BaSc2Bi2 in I4/mmm was studied in r2SCAN+rVV10, where its CIE 1976 lightness equals 67, its CIELAB a* equals 3, its CIELAB b* equals 4 and its C*ab equals 5.
Cu2FeO2(BO3) ludwigite was studied in r2SCAN+U, where its conduction-band density-of-states effective mass equals 14 m_e, its conduction band effective density of states Nc at 300 K equals 1.3e+21 cm^-3, its ΔE to next CB (same spin) equals 0.00 eV, its hole effective mass mh* equals 2.3 m_e, its valence band DOS mass equals 2.1 m_e and its effective DOS Nv (T = 300 K) equals 7.9e+19 cm^-3.
TlPb2NpO8 in Cmmm, #65 was studied in r2SCAN meta-GGA, where its average Tl Bader charge equals 1.62 e, its average Pb Bader charge equals 2.04 e, its average Np Bader charge equals 2.83 e and its average O Bader charge equals -1.06 e.
Within r2SCAN meta-GGA, NiAuZn2 in I4/mmm, #139 is found to have an absorption cross section per unit volume of a small sphere in water from 400 to 700 nm of 16 μm²/μm³ and an absorption cross section per unit volume of a small sphere in water from 700 to 1350 nm of 5.5 μm²/μm³.
Yb7Co4InGe12 in P4/m, #83 was studied in r2SCAN meta-GGA, where its average volume of ytterbium atoms by Bader partitioning equals 15.7 Å3, its average volume of cobalt atoms by Bader partitioning equals 14.1 Å3, its average volume of indium atoms by Bader partitioning equals 26.9 Å3 and its average volume of germanium atoms by Bader partitioning equals 20.8 Å3.
Within r2SCAN meta-GGA, HfCu2Au8 in C2/m, #12 is found to have an unscreened Drude plasma frequency ħω_p of 4.26 eV, a minimum unscreened plasma energy over polarizations of 3.88 eV, a −ε1/ε2 at 633 nm of 0.46, a solar absorptance of an opaque sample of 36 %, a visible light transmittance of a 10 nm film of 24 % and a spectral width of the hyperbolic regime of 0.00 eV.
Within HSE06 hybrid DFT, Na2RuH6 in Cmcm, #63 is found to have a computed band-gap energy of 1.69 eV.
Within r2SCAN meta-GGA, fluorite neptunia is found to have a local magnetic moment on Np of 2.69 Bohr magnetons.
Within r2SCAN+rVV10, In2Sn2Bi in P-3m1 is found to have a N(EF) including spin-orbit coupling of 0.52 per eV per atom.
Within r2SCAN+rVV10, RbNaInI6 in P1, #1 is found to have an average volume of rubidium atoms by Bader partitioning of 30.0 Å3, an average volume of sodium atoms by Bader partitioning of 10.9 Å3, an average volume of indium atoms by Bader partitioning of 20.3 Å3 and an average volume of iodine atoms by Bader partitioning of 49.6 Å3.
Within r2SCAN meta-GGA, YMg2Cu2 in I4/mmm, #139 is found to have a principal component of the electric field gradient at the yttrium site of 4.96 ×10²¹ V/m², an asymmetry parameter of the electric field gradient at Y of 0.00, a principal component of the electric field gradient at the magnesium site of -0.83 ×10²¹ V/m², an asymmetry parameter of the electric field gradient at Mg of 0.00, an abs(CQ) for Mg of 4.00 MHz and a highest ν_NQR(Mg) of 1.20 MHz.
LaMg4Ir2 in P42/mnm was studied in r2SCAN meta-GGA, where its per-atom electron population of the occupied La(5d) states equals 2.4, its centre of gravity of the occupied La 5d states with respect to the Fermi energy equals -2.49 eV, its per-atom electron population of the occupied La(4f) states equals 0.2, its centre of gravity of the occupied La 4f states with respect to the Fermi energy equals -1.65 eV, its per-atom electron population of the occupied Ir(5d) states equals 8.6 and its centre of gravity of the occupied Ir 5d states with respect to the Fermi energy equals -2.14 eV.
SrAl2H8 in C2/m, #12 was studied in r2SCAN meta-GGA, where its average Sr Bader charge equals 1.60 e, its average Al Bader charge equals 2.30 e and its average H Bader charge equals -0.78 e.
C6H6N2O2S in P21/c, #14 was studied in r2SCAN+rVV10, where its mh* along c equals 1.4 m_e and its hole effective mass along the b axis equals 7.4 m_e.
CsRb3Cl4 in Pm-3m, #221 was studied in r2SCAN+rVV10 shifted to the HSE06 gap, where its RI (long-wavelength limit) equals 1.55, its ε∞ equals 2.41, its index of refraction n for 589 nm light equals 1.57, its Abbe's number equals 50, its optical absorption edge at 1 μm⁻¹ (direct transitions only) equals 6.30 eV and its computed absorption onset energy minus bandgap equals 0.21 eV.
sillenite-type bismuth silicon oxide was studied in GW (G0W0 from r2SCAN), where its computed band-gap energy equals 3.83 eV. Experimentally, Bi12SiO20 (I23) has a band gap of 3.4 eV (80 K, photocurrent excitation).